DFT results

With DFT (r2SCAN), we obtain for the point defect Zn_i in monoclinic Al7BN8 (Cm, #8) (alloy with an ordered atomic arrangement) a Bader charge of the Zn atom (defect charge +2) of 1.09 e and a Bader charge of the Zn atom (defect charge 0) of 0.70 e. Calculations on a surface Ru atom (bonded to 9 Ru, and to I and Ti of the adsorbate; 1.2 Å below the adsorbate-free surface's top heavy atom) beside reacted TiI4 (split into ITi (on O and Ru) and 3 × I (on Ru)) on Ru(0001), with a quarter layer of O in hcp hollows (2×2) (coverage 0.99 per nm²) with PBEsol ΔSCF on r2SCAN+rVV10 geometries (remark: its lab check passed, but had no case like this; other products may be lower) yield a core-level Ru 3d5/2 binding energy (from the Fermi level, calibrated to one measured line) of 279.80 eV and a core-level Ru 3d5/2 binding-energy shift (relative to the substrate's own line) of -0.20 eV. With harmonic transition-state theory on r2SCAN+rVV10//rev-vdW-DF2, we obtain for the reaction Rh(cyclo[CCHCHCHCH])(C2H4)2* → Rh(C2H4)2* + cyclo[CCHCHCHCH]* on Rh(211) (remark: the same calculation in rev-vdW-DF2 missed its lab check on barriers; no saddle, and the path may rise further; the slab's lower magnetic state isn't used) a log10 of the forward rate constant in s⁻¹ (200 °C) of 4.7, a log10 of the forward rate constant in s⁻¹ (300 °C) of 6.3 and a log10 of the forward rate constant in s⁻¹ (400 °C) of 7.5. Calculations on the aqueous cleavage of the Al-O bond of [Al(OH)3-OSi(OH)3]⁻ (a cluster model of a silicate of Al) by HF with H3O⁺ (3 more waters included explicitly, 1 mol dm⁻³ etchant with its components already associated, metal first takes up the new ligand) with LC-ωPBE-D3(BJ)/SMD//B3LYP-D4 (remark: this method missed its lab check; the change with temperature is unreliable; the metal has fewer neighbors than in many solids, so may react far more easily than its film; the metal may hold too few waters; ωB97M-V's barriers on metals are below measured ones; forms with a further bridge, which can be much lower, were left out) yield a log10 of the Eyring rate per bond in s⁻¹ (80 °C, 1 mol/L of preassociated etchant) of 5.8. With LAK on r2SCAN geometries, we obtain for an In atom (bonded to 4 O; 3.81 Å from the defect) at interstitial H (charge +1; as a hydroxyl; nearest metals Ga at 2.4 Å, In at 2.7 Å, Zn at 2.9 Å, In at 2.9 Å and Zn at 3.2 Å) in low-density a-InGaZnO4 (ρ = 4.75 g/cm³) (remark: such values missed their lab check, which had only other elements; a learned potential made the glass) a quadrupole coupling C_Q of ¹¹⁵In of -329 MHz. With r2SCAN+rVV10, we obtain for a surface W atom (bonded to 10 W, and to C of the adsorbate; 0.1 Å above the adsorbate-free surface's top heavy atom; one of 2 alike) beside intact adsorbed 3-hexyne on pristine W(110) (θ = 0.88 nm⁻²) a shortest bond length W-W of 2.72 Å, a longest bond length W-W of 3.17 Å and a bond length W-C (to the adsorbate) of 2.14 Å. Calculations on the etch step (*Si)SiF3 → *SiF + SiF2(g) (SiF2 leaving; once the site has reacted with 2 F2) on (110) surface of silicon with every outermost atom terminated by a single fluorine atom (simulation box with 1.25 nm² in-plane area) with RPBE//r2SCAN+rVV10 (remark: r2SCAN+rVV10 missed its lab check on desorption; may include the relief of strain in an etched pit) yield a reaction energy (to the separated products) of -0.47 eV and a desorption energy of the gaseous product of -0.73 eV. With DFT (PBEsol), we obtain for the band of the skeletal bend at Mo bonded to Cl, two O and Si (mixed with the Mo-Cl stretch of Cl bonded to Mo; one mode per cell) at the reacting site after the step Si-H* + MoO2Cl2 → Si-MoO2Cl* + HCl on (2×1)-reconstructed Si0.5Ge0.5(100) surface with each dimer atom capped by a single H (computational cell 1.2 nm² in area) (remark: not checked against measurements; one random arrangement of the alloy; the product may have lower forms) an infrared intensity (per cell, field normal to the surface) of 0.0 km/mol. Calculations on one CO2 molecule in hydrogenated amorphous Si network (H12Si108) in which 10% of the atoms are H with transition-state theory on r2SCAN+rVV10 (remark: not checked against measurements; a learned potential made the glass; for the intact gas, which may also react with the glass; may be too low, as a cell with no path isn't counted; uncertain by an order of magnitude or more; a real film may be far more permeable) yield a log10 of the permeability in mol/(m s Pa) (dilute gas, 25 °C, median from one cell) of -40.9, a log10 of the permeability in mol/(m s Pa) (dilute gas, 200 °C, median from one cell) of -31.7 and a log10 of the permeability in mol/(m s Pa) (dilute gas, 400 °C, median from one cell) of -26.9. Calculations on a C atom (in C5H7O2; bonded to 3 H and C; one of 2 alike) of reacted acetylacetone (enol) (split into C5H7O2 (on Hf) and H (on O)) on HfO2(001) (monoclinic, hydroxylated, bridging OH at 7.6 nm⁻²) (θ = 0.95 nm⁻²) with HSE06 ΔSCF on r2SCAN+rVV10 geometries (remark: its lab check passed, but had no case like this; other products may be lower) yield a core-level C 1s binding energy (from the vacuum level of the adsorbate-free surface, calibrated to one measured line) of 289.93 eV. Calculations on a Zn atom (bonded to 4 O; 2.80 Å from the defect) at an O vacancy holding two H (charge +2; as one H on metal and a hydroxyl; the missing O was bonded to 1 In, 1 Ga and 2 Zn; nearest metals In at 2.0 Å, Zn at 2.2 Å, Zn at 2.4 Å, Ga at 2.6 Å and Zn at 3.5 Å) in amorphous In-Ga-Zn-O (In:Ga:Zn = 1:1:2) with DFT (r2SCAN) (remark: not checked against measurements; a learned potential made the glass; includes a lasting rearrangement of the glass; without the cell's charged background, about 0.2 eV higher per unit of positive charge; with the core hole its sign may differ) yield an initial-state Zn 1s binding-energy shift (relative to its element's mean in the defect-free film) of 0.05 eV and an initial-state Zn 1s binding-energy shift (relative to the same atom without the defect) of 0.08 eV. With r2SCAN-D4//ωB97X-D3(BJ), we obtain for gaseous Se(vinyl) (name: vinylselenium) (remark: not checked against measurements) a vertical ionization energy of 8.62 eV, a vertical electron affinity of 1.95 eV, an adiabatic electron affinity of 2.02 eV and an anion vertical detachment energy of 2.03 eV. Calculations on the isolated neutral Si–Sc diatomic system (lowest electronic state found, positive when Sc carries the partial positive charge) with scalar-relativistic r2SCAN yield a dipole moment (0.45 Å apart) of 3.88 D, a dipole moment (0.5 Å apart) of 4.02 D, a dipole moment (0.6 Å apart) of 4.27 D, a dipole moment (0.7 Å apart) of 4.07 D, a dipole moment (0.8 Å apart) of 2.55 D and a dipole moment (0.9 Å apart) of 2.40 D. Calculations on gaseous RhH(SiHCl2)Cp with ωB97X-D3(BJ) yield a dipole moment of 2.43 D. Calculations on cubic CoSi2 (Fm-3m, #225) (C1 fluorite lattice, compression ∥ [110], all other σ_ij = 0) with DFT (r2SCAN) (remark: not checked against measurements; in r2SCAN an instability sets in before the peak) yield an ideal compressive strength (first peak of the true stress) of 24.2 GPa, an engineering compressive strain at the peak stress of 20 % and a ratio of the ideal strength to the Young's modulus of 0.111. Calculations on gas-phase In⁻ formation from In(O2CH)⁻ by O2CH elimination with ωB97M-V//ωB97X-D3(BJ) (remark: not checked against measurements; an atom's spin-orbit lowering may be too small) yield a dissociation energy at 0 K of 4.55 eV. With r2SCAN+rVV10, we obtain for the point defect Ru_Al in cubic In3AlAs4 (P-43m, #215) (alloy with an ordered atomic arrangement) a Bader charge of the Ru atom (defect charge +1) of 0.16 e and a Bader charge of the Ru atom (defect charge 0) of 0.14 e. With ωB97M-V//ωB97X-D3(BJ), we obtain for the gas-phase dissociation RuH2(CO)2⁺ (rearranged) → RuH2(CO)⁺ (rearranged) + CO (remark: not checked against measurements; unsure, as CCSD(T) disagrees; a ground state's spin is unsure) a dissociation energy at 0 K of 1.58 eV. Calculations on the reaction RuCpEt(CO)2 → Ru(C5H5)Et(CO)* + CO* (RuCpEt(CO)2 = dicarbonyl(cyclopentadienyl)(ethyl)ruthenium) on bare TiSi2 (C54) (001) (1.57 nm² of surface per supercell) with RPBE//r2SCAN+rVV10 (remark: not checked against measurements; other bonds change too; the slab has a lower form) yield a reaction energy (from the separated reactants to the adsorbed products) of 0.04 eV. With scalar-relativistic LDA, we obtain for an isolated pair of neutral Be and Ga atoms (lowest electronic state found, head-on collision, by centre-of-mass energy) (remark: not checked against measurements) a distance of closest approach (at 1000 eV) of 0.3021 Å and a distance of closest approach (at 3000 eV) of 0.1834 Å. Calculations on interstitial H in rock-salt ZrN (Fm-3m) (in the lowest form on its migration path) with DFT (r2SCAN) (remark: not checked against measurements) yield a relaxation volume of 2.9 Å³. With r2SCAN+rVV10, we obtain for the 180° domain wall on (31-40) in wurtzite BeO (an IDB* with a kink every 3½ cells, whose step moves those kinks, at -4% biaxial strain across the polar axis) a mean bond length of Be (inside a domain) of 1.606 Å, a mean bond length of Be (at the wall) of 1.598 Å and a mean bond length of Be (at the moving wall's transition state) of 1.595 Å. Calculations on the gas-phase reaction Ta(N(CH3)2)5 → Ta(CH3NCH2)(N(CH3)2)3 + HN(CH3)2 with transition-state theory on ωB97M-V//PBE0-D3(BJ) with Lindemann falloff (remark: this method missed its lab check on main-group rates) yield a log10 of the rate constant in s⁻¹ (300 °C, in 100 Pa of N2) of 0.7. Calculations on the N_O defect in a-In-Ga-Zn-O with a cation ratio of In:Ga:Zn = 3:2:1 (at an O site originally bonded to Ga at 1.88 Å, Zn at 2.15 Å, In at 2.17 Å, Ga at 2.25 Å) with DFT (r2SCAN) (remark: a learned potential made the glass; not checked against measurements, and a related check on crystals missed; the RPA puts such levels lower in energy; one site in one model) yield a transition level below conduction band (+1/-1) of 1.05 eV. With DD-RSH-CAM, we obtain for Y on Hf's site in 1T-HfS2 (P-3m1) (remark: this method missed its lab check) a highest stable charge of 0.00 e and a lowest stable charge of -1 e. Calculations on a stack of SiO2 on relaxed Si0.25Ge0.75(001) (interface 2) with hybrid DFT (HSE06) (remark: one small model of the interface; the alloy is an ordered stand-in; this method missed its lab check) yield a valence band offset (VBM of Si0.25Ge0.75 less that of amorphous SiO2) of 4.38 eV and a conduction band offset (CBM of amorphous SiO2 less that of Si0.25Ge0.75) of 2.26 eV. With DFT (r2SCAN), we obtain for the Σ3 (55-1)/(117)[1-10] asymmetric tilt grain boundary in diamond-cubic C (remark: not checked against measurements; may not be converged; the boundary was relaxed in a higher electronic state) a work of separation of 7.98 J/m². With r2SCAN with HSE06 band edges, we obtain for the point defect In_Si in zinc-blende SiC (remark: a further charge may be stable; this method missed its lab check) a highest stable charge of 0.00 e and a lowest stable charge of -1 e. Calculations on anatase TiO2 co-doped with 1 Sc substituting for Ti and 1 interstitial H per 16 formula units (lowest arrangement found, stress-free, space group Pm, the ideal anatase cell's axes a ≤ b, single domain at 0 K and fixed strain) with DFT (PBEsol) (remark: the same calculation in r2SCAN+rVV10 missed its lab check) yield a permittivity between fields of ±1 MV/cm (along a) of 65.8, a polarization induced by 1 MV/cm (along a, in the stiffer sense) of 5.69 μC/cm², an energy density stored at 1 MV/cm (along a, in the stiffer sense) of 2.76 J/cm³, a polarization induced by 1 MV/cm (along a, in the softer sense) of 5.79 μC/cm² and an energy density stored at 1 MV/cm (along a, in the softer sense) of 2.80 J/cm³. With optB88-vdW//rev-vdW-DF2, we obtain for SiFI3* on Si-terminated Mo3Si(110) (remark: the same calculation in rev-vdW-DF2 missed its lab check; some starts fell apart, so it may be short-lived) an adsorption energy (negative if bound) of -2.35 eV and a formation energy (against HF(g), SiH4(g), HI(g) and H2(g)) of -5.63 eV. With r2SCAN+rVV10//rev-vdW-DF2, we obtain for breakdown of CCHC(O)CCHC already adsorbed on molybdenum (110) into CCHC(C)O* and CHC* (remark: not checked against measurements) a reaction energy (each species adsorbed separately) of -0.68 eV. With DD-PBE0, we obtain for oxygen vacancy in 4:2:3 amorphous In-Ga-Zn oxide (In:Ga:Zn cation ratio) (168-atom cell, configuration 2, Fermi energy at the conduction band edge, ½O2 reference) (remark: a learned potential made the glass; not checked against measurements) a lowest formation energy plus long-range migration barrier (charge +2) of 3.85 eV.